Calculated properties

Crystal	System	Method	Remark	0 K bond dissociation energy [eV]
dissociation of CdBr2 into CdBr and Br in the gas phase	-	PBE0-D3(BJ)//ωB97X-D3(BJ)	not checked against measurements	3.39
the gas-phase dissociation SbI → Sb + I	-	CCSD(T)//ωB97X-D3(BJ)	not checked against measurements	1.91
dissociation of CHClI into CHCl and I in the gas phase	-	ωB97M-V//ωB97X-D3(BJ)	not checked against measurements; a ground state's spin is unsure	2.24
the gas-phase dissociation NbCl5(OH2) → NbCl5 + H2O	-	ωB97M-V//ωB97X-D3(BJ)	not checked against measurements	0.66
gas-phase dissociation GaH2(NEtMe) → GaH2 + NEtMe	-	ωB97M-V//ωB97X-D3(BJ)	not checked against measurements	3.36
dissociation of WO2(NH2) into WO(NH2) and O in the gas phase	-	ωB97M-V//ωB97X-D3(BJ)	not checked against measurements	7.39
the gas-phase dissociation SbH2(iPr) → SbH(iPr) + H	-	r2SCAN-D4//ωB97X-D3(BJ)	not checked against measurements	2.73
the gas-phase dissociation AlHCl2 → AlCl2 + H	-	B2GP-PLYP-D3(BJ)//ωB97X-D3(BJ)	not checked against measurements	3.47
gas-phase dissociation MoMeCl → MoMe + Cl	-	B2GP-PLYP-D3(BJ)//ωB97X-D3(BJ)	not checked against measurements	4.06
dissociation of CH2OH into HCHO and H in the gas phase	parent molecule: hydroxymethyl radical	B2GP-PLYP-D3(BJ)//ωB97X-D3(BJ)	not checked against measurements	1.19
gas-phase dissociation ZnCl(OiPr) → Zn(OiPr) + Cl	-	ωB97M-V//ωB97X-D3(BJ)	not checked against measurements	4.51
gas-phase dissociation Ag(CNMe) → Ag + CNMe	CNMe: methyl isocyanide	r2SCAN-D4//ωB97X-D3(BJ)	not checked against measurements	0.46
the gas-phase dissociation Si(SiH3) → Si + SiH3	-	ωB97M-V//ωB97X-D3(BJ)	not checked against measurements	2.54
dissociation of YH2 into YH and H in the gas phase	-	r2SCAN-D4//ωB97X-D3(BJ)	not checked against measurements	2.98
dissociation of MnO3Cl into MnO2Cl and O in the gas phase	-	ωB97M-V//ωB97X-D3(BJ)	not checked against measurements; unsure, as CCSD(T) disagrees; the double hybrid and the other functionals disagree; a ground state's spin is unsure	2.48
the gas-phase dissociation BBr3(SMe2) → BBr3 + Me2S	-	CCSD(T)//ωB97X-D3(BJ)	not checked against measurements	0.84